DFT results

[LDA] PtVTe₃S (space group P3m1): density of states within about 0.2 eV of the Fermi energy = 0.626 states/eV per atom, spin polarization around the Fermi energy = 57.99 %, largest local magnetic moment (spin contribution) = 1.610 Bohr magnetons
[MVS] MgMn₂P₂ (space group P3̄m1): density of states within about 0.2 eV of the Fermi energy = 0.479 states/eV per atom, spin polarization around the Fermi energy = -9.88 %, largest local magnetic moment (spin contribution) = 2.375 Bohr magnetons
[vdW-DF] NbIr₂Ga (space group I4/mmm): density of states within about 0.2 eV of the Fermi energy = 0.366 states/eV per atom, ⟨vF⟩ = 3.824 10⁵ m/s
[HSE06] AuCu₂Sn (space group P3m1): density of states within about 0.2 eV of the Fermi energy = 0.284 states/eV per atom, ⟨vF⟩ = 10.46 10⁵ m/s
[OFR2] HfNbSi (space group Ima2), with the lattice vectors of HfWSi: density of states within about 0.2 eV of the Fermi energy = 0.547 states/eV per atom
[LDA] InB₃P₄ (space group Cm): density of states within about 0.2 eV of the Fermi energy = 0.065 states/eV per atom
[r2SCAN] NiAuPb2 (space group P-3m1), -2.4% biaxial strain in the (10-10) plane: density of states within about 0.2 eV of the Fermi energy = 0.518 states/eV per atom, ⟨vF⟩ = 7.481 10⁵ m/s, average in-plane stress (tensile positive) = -2.887 GPa
[rev-vdW-DF2] Pd₂AuZn₆ (space group P6̄2m): density of states within about 0.2 eV of the Fermi energy = 0.311 states/eV per atom
[LDA] BaZnAgGe2 (space group I-4m2): density of states within about 0.2 eV of the Fermi energy = 0.305 states/eV per atom
[MS1] TiWSeTe₃ (space group P3m1): density of states within about 0.2 eV of the Fermi energy = 0.226 states/eV per atom
[r²SCAN+rVV10] SrInN (space group P4/nmm): density of states within about 0.2 eV of the Fermi energy = 0.163 states/eV per atom
[AM05] Y₂IrSi (space group Amm2), under uniaxial strain of -1% in the [001] direction: density of states within about 0.2 eV of the Fermi energy = 0.714 states/eV per atom, ⟨vF⟩ = 3.093 10⁵ m/s
[HSE06] BaCrNiAs2 (space group I-4m2), at 16 GPa (remark: doubtful): density of states within about 0.2 eV of the Fermi energy = 0.162 states/eV per atom, spin polarization around the Fermi energy = 99.27 %, largest local magnetic moment (spin contribution) = 3.047 Bohr magnetons
[r²SCAN+D3(BJ)] Nb₂Ru (space group P3̄m1), P = 4 GPa: density of states within about 0.2 eV of the Fermi energy = 0.430 states/eV per atom
[HSE06] VW (space group Fd3̄m), with the lattice vectors of TaW: density of states within about 0.2 eV of the Fermi energy = 0.803 states/eV per atom, ⟨vF⟩ = 6.458 10⁵ m/s
[HSE06] LaZrAu₂Ge₂ (space group P3̄m1): density of states within about 0.2 eV of the Fermi energy = 0.480 states/eV per atom, modulus of rigidity (Hill average) = 43.35 GPa, polycrystalline Young's modulus (Hill) = 114.3 GPa, C11 = 197.3 GPa, C12 = 78.66 GPa, C13 = 78.58 GPa
[HSE06] BaGe2 (space group I41/amd), on the lattice of BaSi2: density of states within about 0.2 eV of the Fermi energy = 0.287 states/eV per atom
[r²SCAN+D3(BJ)-ATM+SOC] TiTa₄Mo (space group C2/m), under uniaxial strain of +0.75% in the [100] direction: density of states within about 0.2 eV of the Fermi energy = 1.219 states/eV per atom, strain energy per atom = 0.545 meV per atom, σ (uniaxial, tension positive) = 1.320 GPa
[LDA] CaLa₂SbN (space group P4/mmm): density of states within about 0.2 eV of the Fermi energy = 0.670 states/eV per atom
[LDA] Nb₂IrCo₃ (space group R3̄m): density of states within about 0.2 eV of the Fermi energy = 1.565 states/eV per atom
[r2SCAN] Cu₅Si (space group P6̄2m): density of states within about 0.2 eV of the Fermi energy = 0.301 states/eV per atom, free-carrier plasma energy averaged over all directions = 7.256 eV, intraband plasma frequency ωp (E ∥ ab) = 6.757 eV, bare c-axis plasma frequency ωp,c = 8.162 eV, ρ0λ averaged over transport directions = 8.344 10⁻¹⁶ Ω m², ab-plane ρ × λ = 8.953 10⁻¹⁶ Ω m²
[LDA] trigonal BaSi₂: density of states within about 0.2 eV of the Fermi energy = 0.370 states/eV per atom, ⟨vF⟩ = 5.916 10⁵ m/s
[PBEsol] Pb₂Fe₂OS₂F₂ (space group I4/mmm), -1% (001) biaxial strain: density of states within about 0.2 eV of the Fermi energy = 0.496 states/eV per atom, spin polarization around the Fermi energy = -32.62 %, largest local magnetic moment (spin contribution) = 2.881 Bohr magnetons, strain energy per atom = 1.583 meV per atom, average in-plane stress (tensile positive) = -1.646 GPa
[PBEsol] LaMoGeN (space group P4/nmm): density of states within about 0.2 eV of the Fermi energy = 0.445 states/eV per atom